DFT results

With PBEsol, from the elastic constants, we obtain for LaHgCd (space group P6_3/mmc) a longitudinal sound speed of a polycrystal of 3.14 km/s, a shear sound speed of a polycrystal of 1.73 km/s and a Debye temperature from the elastic constants of 191 K.
With PBE, from the elastic constants, we obtain for UCo (space group I213) a longitudinal sound speed of a polycrystal of 4.14 km/s, a shear sound speed of a polycrystal of 1.94 km/s and a Debye temperature from the elastic constants of 253 K.